DFT results

Crystal; Space group; Case; Method; Binding energy of one added In atom [eV]; Volume that one added In atom takes up [Å³]; Change of the cell's net moment with one In atom added [μB]
In8AgLa2; P4/mmm; In self-interstitial (In_i); r2SCAN; -0.12; 24.4; 0.00